## Ba2UMnO6 in Fm-3m, Ta substituting for U, 1 in 4
DFT (PBEsol) results
unit-cell edge length a: 8.255 Å
mean dopant–neighbour distance over the 6 closest atoms: 1.984 Å
change in cell volume per atom: -3.663 %

## LiRh₄GaO₈ in F4̄3m, neutral Rh on the Ga site (RhGa), 56-atom simulation cell
TASK results
net spin magnetization integrated over the cell: 2 μ_B
highest spin magnetic moment among all atomic sites: 1.907 μ_B

## Mg₄Au₅Cu in P4/mmm, Cd on the Mg site (CdMg) (8-fold site), sublattice concentration 1/16
PET-OMAD-S (machine-learned potential) results
ΔE_sub: 0.74 eV

## Co₃PtNi₂(110) in C2/m, 9.7 Å thick film
hybrid DFT (HSE06) results
E_vac − EF: 4.48 eV

## CdMn₂Br₆ in P3̄1m, isolated sheet, 2-layer slab
BEEF-vdW results
remark: doubtful
directionally averaged hole effective mass (harmonic mean): 1.056 m_e

## Ag3SbSe3 in R-3, P substituting for Sb, 1 in 4
hybrid DFT (HSE06) results
ΔE_sub: 1.20 eV

## La2Rh2Pd in P4/mbm, (101) surface, 6.9 Å film
DFT (r2SCAN) results
density of states N(E) averaged over approximately EF ± 0.2 eV: 0.324 states/eV per atom

## BaPtGa in P4/nmm
SevenNet-l3i5 (machine-learned potential) results
remark: without LO-TO splitting
highest phonon wavenumber at q = 0 (without LO–TO splitting): 151 1/cm

## Ca₃Cu₄Si₂ in C2/m, neutral missing Ca atom (VCa) (13-fold site), 27-atom simulation cell
HISS results
density of states N(E) averaged over approximately EF ± 0.4 eV: 0.336 states/eV per atom

## NiSO in P4/nmm
DFT (PBEsol) results
density of states N(E) averaged over approximately EF ± 0.4 eV: 0.833 states/eV per atom

## BaNb₇O₉ in P4/mmm
DFT (r2SCAN) results
density of states N(E) averaged over approximately EF ± 0.4 eV: 0.238 states/eV per atom

## MgCd5HgTe7 in P1, neutral Mg-on-Cd antisite (site 2 of 5), 28-atom cell, from the pure elements
PET-OMat-S (machine-learned potential) results
formation energy E_f: -0.83 eV